DFT results

Cu2HgS2Se2Sn (space group Ama2) by DFT-r2SCAN => energy relative to the Fmm2 order 17.70 meV/atom
Ag2CdSe2SiTe2 (space group Pc) by sX-LDA (remark: doubtful: it includes the strain energy of another functional's geometry) => energy relative to the Fmm2 order -8.045 meV/atom
CdCu2GeS2Te2 (space group C2) by DFT-PBEsol => energy relative to the Fmm2 order 13.58 meV/atom
ScMo2AlIn3 (space group Cmmm), Cmmm order with 50% unlike pairs by r²SCAN+D3(BJ) (remark: doubtful: it includes the strain energy of another functional's geometry) => energy relative to the Fmm2 order -0.320 meV/atom
AtI3N4Zr4 (space group P-1) by HSE06+D3(BJ) (remark: doubtful: it includes the strain energy of another functional's geometry) => energy relative to the Fmm2 order 0.259 meV/atom
CuAu3Ag2In4Sn2 (space group C2) by DFT-HSE06 (remark: doubtful: it includes the strain energy of another functional's geometry) => energy relative to the Fmm2 order 1.137 meV/atom
GeSi3Te4Ti2Zr2 (space group Cc) by DFT-HSE06 (remark: doubtful: it includes the strain energy of another functional's geometry) => energy relative to the Fmm2 order 5.208 meV/atom
Al2CuNiRh2 (space group Cmcm) by DFT-HSE06 (remark: doubtful: it includes the strain energy of another functional's geometry) => energy relative to the Fmm2 order -9.045 meV/atom
AgHg2InS2Se2 (space group P1) by CAM-B3LYP (remark: doubtful: it includes the strain energy of another functional's geometry) => energy relative to the Fmm2 order -0.561 meV/atom
PbHg3S2Se2 (space group Pmm2), Amm2 order by TPSS (remark: doubtful: it includes the strain energy of another functional's geometry) => energy relative to the Fmm2 order 7.727 meV/atom
Ag2ZnSiS2Te2 (space group C2) by sX-LDA (remark: doubtful: it includes the strain energy of another functional's geometry) => energy relative to the Fmm2 order -6.651 meV/atom
AlGa3Mg2Pt4 (space group C2) by BEEF-vdW (remark: doubtful: it includes the strain energy of another functional's geometry) => energy relative to the Fmm2 order -0.541 meV/atom
Cu2ZnTiS2Se2 (space group Aem2) by DFT (LDA) (remark: doubtful: it includes the strain energy of another functional's geometry) => energy relative to the Fmm2 order 64.27 meV/atom
Ag2SiSnTe4 (space group P1) by DFT-r2SCAN (remark: doubtful: it includes the strain energy of another functional's geometry) => energy relative to the Fmm2 order 55.11 meV/atom
CdCu2S2Se2Sn (space group C2) by optB88-vdW (remark: doubtful: it includes the strain energy of another functional's geometry) => energy relative to the Fmm2 order 2.494 meV/atom
Ag3ZrSe4 (space group Amm2) by optB88-vdW (remark: doubtful: it includes the strain energy of another functional's geometry) => energy relative to the Fmm2 order 28.27 meV/atom